Simulation summary

r2SCAN+rVV10 shifted to the HSE06 gap gives PdSe2Br6 (P-1) a n(0) of 2.43, an ion-clamped dielectric constant of 5.88, a real part of the complex refractive index at 589 nm of 2.75, an optical anisotropy Δn in the long-wavelength limit of 0.517, a 589 nm birefringence of 0.693 and a direct absorption onset at α = 1 μm⁻¹ of 2.41 eV. DFT (r2SCAN) gives LaIrP (I41md) an elastic constant C11 of 183 GPa, an elastic constant C12 of 103 GPa, an elastic constant C13 of 113 GPa, an elastic constant C33 of 231 GPa, an elastic constant C44 of 43.3 GPa and an elastic constant C66 of 53.5 GPa. In experiments on Bi3TiNbO9 (Cmc21), the band gap is 3.1 eV. hybrid DFT (HSE06) predicts that Bi3TiNbO9 (P21) has a calculated energy band gap of 3.92 eV. DFT (r2SCAN) gives Mg2ScTaN4 (P2/m) an effective hole mass parallel to b of 0.36 mₑ, a hole eff. mass (4° from c) of 0.59 mₑ and a hole effective mass at 4° from the normal to the bc plane of 2.4 mₑ. r2SCAN+U gives Cu3ZnNi4O12 (Im-3) an ωp of 2.54 eV, a root mean square (RMS) electron velocity on the Fermi surface of 3.53 ×10⁵ m/s, a ρ0 × λ of 27.5 ×10⁻¹⁶ Ω m² and a spin polarization of the current of 100 %. r2SCAN+U shifted to the HSE06 gap predicts that Cu2FeGaO4 (P-3m1) has a n(E ⊥ c) at 589 nm of 3.11 and a real part of the refractive index for E ∥ c at 589 nm of 2.83. DFT (r2SCAN) gives Y4InAlO (Cmcm) a plasmonic FOM (−Re ε/Im ε) at 633 nm of 0.22, a fraction of incident sunlight absorbed by an opaque specimen of 47 %, a visible light transmittance of a 10 nm film of 37 %, a spectral width of the indefinite-permittivity range of 0.00 eV and an average interband contribution to Im(ε) in the 800–2500 nm range of 32. DFT (r2SCAN) predicts that TiCuIn2 (P4/mmm) has a number of 5p electrons per indium atom in filled states of 2.4 and an indium 5p band centre (filled states only, Fermi level at zero) of -3.43 eV. r2SCAN+U gives Ba3YTi2O8 (P-1) a cell volume per atom of 15.4 Å³ per atom. DFT (r2SCAN) gives Na7Ga2P5 (P21/m) an energy above the convex hull of 0.0 meV/atom, a cohesive energy of the solid of 2.69 eV per atom and a mass density of 2.67 g/cm^3. DFT (r2SCAN) predicts that Ti3Sn2O10 (Cmm2) has a hole mass along the a-axis of 1.6 mₑ, an effective hole mass parallel to b of 1.6 mₑ and a c-axis hole mass mh,c of 3.5 mₑ. r2SCAN+rVV10 predicts that Tb(NO3)3 (P21/c) has a c-axis hole mass mh,c of 9.0 mₑ, an effective hole mass parallel to b of 12 mₑ and a hole effective mass perpendicular to the bc plane of 36 mₑ. DFT (r2SCAN) gives Y3GeS2 (P-3m1) a cell volume per atom of 22.9 Å³ per atom. DFT (r2SCAN) gives Mg4Sn2Bi (P21/m) a number of 6p electrons per bismuth atom in filled states of 4.1 and a bismuth 6p band centre (filled states only, Fermi level at zero) of -2.54 eV. DFT (r2SCAN) predicts that Zr3Co2IrGa3 (P-62m) has a number of 4s electrons per gallium atom in filled states of 1.1, a gallium 4s band centre (filled states only, Fermi level at zero) of -7.03 eV, a number of 4p electrons per gallium atom in filled states of 2.4 and a gallium 4p band centre (filled states only, Fermi level at zero) of -2.99 eV. DFT (r2SCAN) gives La2Mg (I4/mmm) an elastic constant C11 of 48.3 GPa, an elastic constant C12 of 17.3 GPa, an elastic constant C13 of 24.5 GPa, an elastic constant C33 of 37.1 GPa, an elastic constant C44 of 33.0 GPa and an elastic constant C66 of 26.5 GPa.